Calculated properties

a free-standing (110) film of 8 cation layers cut from monoclinic (P21/c) ZrO2, with 1 × (O replaced by NH) on each face per 39 Å² cell by HSE06 on r²SCAN+rVV10 geometries (remark: not checked against measurements; sensitive to the arrangement of H; the k-mesh can miss a band edge) → electron affinity (from the bulk band edge, mean of both faces) 1.25 eV
freestanding Hf0.5Zr0.5O2 membrane with (-111) faces and 5 cation layers, derived from the monoclinic P21/c polymorph, Hf and Zr in alternate planes, with 1 × (O replaced by 2 Cl) on each face per 44 Å² cell by one-shot HSE06 on r²SCAN+rVV10 orbitals and geometries (remark: not checked against measurements; the k-mesh can miss a band edge) → electron affinity (from the bulk band edge, face with the higher vacuum level) 3.35 eV, electron affinity (from the bulk band edge, face with the lower vacuum level) 3.33 eV
polar o-phase (Pca21) HfO2 (001) film with 3 layers of metal ions and vacuum on both sides, polar axis c, bare by r²SCAN+rVV10 (remark: not checked against measurements; it may have no barrier to the lower form; only metastable; the k-mesh can miss a band edge) → electron affinity (from the bulk band edge, polarization's positive face) 1.35 eV, electron affinity (from the bulk band edge, polarization's negative face) 3.97 eV